{"formula": "O vacancy with added H and F near the interface of SiO2 on the polar faces of 4H-SiC", "case": "0.9 Å into the amorphous SiO2 from interface 1, the Si face, (0001), of 4H-SiC against SiO2", "xc": "HISS", "remark": "one site in one model; its depth differs with its charge; not checked against measurements", "passivation reaction energy (negative if exothermic) exchanging atoms with H2 molecules and F2 molecules (Fermi level at mid-gap of 4H-SiC) [eV]": -4.16, "passivation reaction energy (negative if exothermic) from HF (Fermi level at mid-gap of 4H-SiC) [eV]": -1.12}